Simulation summary

## gas-phase formation of SiH2ISiHCl2 and HI from SiH2I2 and SiH2Cl2 by silylation
ωB97X-D3(BJ) results
length of the reacting Si–I bond in the first reactant: 2.41 Å
MBO of the reacting Si–I bond in reactant 1: 1.18
q_Hirshfeld(Si) in the first reactant: 0.24 e
H–Si bond length (reacting bond, second reactant): 1.47 Å
H–Si Mayer bond order in the second reactant (reacting bond): 0.94